DFT results

With DFT (PBE), we obtain for Mn$_{\mathrm{Ag}}$ in chalcopyrite AgGaSe$_2$ (substitution level 1/8) a lattice parameter a of 6.016 Å, a cell parameter along the c axis of 11.41 Å, an average nearest-neighbor distance at the 4-coordinate dopant site of 2.564 Å and a lattice volume change on a per-atom basis of 0.359 %.

Calculations on a (010) slab of SnSiO$_4$ (Cmmm) (6.4 Å thin film) with PBE0@PBE yield a calculated electronic band gap of 4.07 eV.